[r²SCAN] Ti2IrZn in Fm-3m, no spin: enthalpy of formation = -0.56 eV atom⁻¹
[r²SCAN] chalcopyrite-type zinc germanium diphosphide: enthalpy of formation = -0.29 eV atom⁻¹ [measured: formation enthalpy = -96.7 kJ/mol, or -0.251 eV/atom]
[r²SCAN] AlNiHf in P-62m: enthalpy of formation = -0.67 eV atom⁻¹
[r²SCAN] AlCu2Sm in Pnma: enthalpy of formation = -0.32 eV atom⁻¹
[r²SCAN] GaScO3 in C2/m: enthalpy of formation = -2.97 eV atom⁻¹
[r²SCAN] NaHf3N4 in Cmmm: enthalpy of formation = -1.69 eV atom⁻¹
[LDA] NaLaPb2 in P4/mmm: enthalpy of formation = -0.47 eV atom⁻¹
[r²SCAN+rVV10] SnPd2Sr2 in Fdd2: enthalpy of formation = -0.78 eV atom⁻¹
[HSE06] La2NiMnO6 in P21/c: enthalpy of formation = -2.69 eV atom⁻¹
[r²SCAN] La36W5SbO72 in P-1: enthalpy of formation = -3.46 eV atom⁻¹
[r²SCAN] CrTmO4 in I41/amd: enthalpy of formation = -2.87 eV atom⁻¹
[HSE06] MnZnPb2O6 in R3: enthalpy of formation = -1.12 eV atom⁻¹
[r²SCAN] PdP in P63/mmc: enthalpy of formation = -0.27 eV atom⁻¹
[r²SCAN+rVV10] ScEr7Na24Br48 in P-1: enthalpy of formation = -1.91 eV atom⁻¹
[r²SCAN] AlPm3 in P63/mmc: enthalpy of formation = -0.24 eV atom⁻¹
[r²SCAN+rVV10] Mg3Sc4 in I4/mmm: enthalpy of formation = -0.03 eV atom⁻¹
[r²SCAN+rVV10] Bi3LaS6 in P21/m: enthalpy of formation = -0.98 eV atom⁻¹
[r²SCAN] HfCu2Se3 in Cc: enthalpy of formation = -0.71 eV atom⁻¹
[r²SCAN] ordered Mg0.8Cd0.2Se in P3m1: enthalpy of formation = -1.33 eV atom⁻¹
[r²SCAN+rVV10] Rb2SbBr5 in Pnma: enthalpy of formation = -1.37 eV atom⁻¹
[HSE06] SnZnAsP in I212121: enthalpy of formation = -0.25 eV atom⁻¹
[r²SCAN] IrSc3Si3 in Pnma: enthalpy of formation = -1.04 eV atom⁻¹
[r²SCAN] IrPSe in P213: enthalpy of formation = -0.74 eV atom⁻¹
[r²SCAN+rVV10] scheelite-type neodymium orthoarsenate: enthalpy of formation = -2.63 eV atom⁻¹
[r²SCAN+rVV10] TaInO3 in R-3: enthalpy of formation = -2.45 eV atom⁻¹
[r²SCAN] PbMgCa in Pnma: enthalpy of formation = -0.58 eV atom⁻¹
[r²SCAN+U] W2MnLi2O8 in P-1: enthalpy of formation = -2.32 eV atom⁻¹
[HSE06] W4CuAgLa2O16 in P1: enthalpy of formation = -2.30 eV atom⁻¹
[r²SCAN+rVV10] Al2Zn3Te6 in R3: enthalpy of formation = -0.53 eV atom⁻¹
[r²SCAN] L10 NiFe: enthalpy of formation = -0.10 eV atom⁻¹
[HSE06+D3] SnAl2Te in I-42d: enthalpy of formation = -0.10 eV atom⁻¹
[r²SCAN] Ga7Au4Y3 in C2/m: enthalpy of formation = -0.67 eV atom⁻¹